We ran DFT-r2SCAN on Ta₂Nb₁₀SnC₄P₇ in #187 and found that its work of adhesion W_ad on Cu(111) (r2SCAN) is 3.55 J/m² and its r2SCAN wetting ratio with Cu(111) is 1.13.
We ran DFT-r2SCAN on Nb₂CP MAX phase (partner: Cu(111), face: (0 0 1)) and found that its work of adhesion W_ad on Cu(111) (r2SCAN) is 2.08 J/m², its r2SCAN wetting ratio with Cu(111) is 0.66 and its interfacial energy with Cu(111) (r2SCAN) is 1.67 J/m².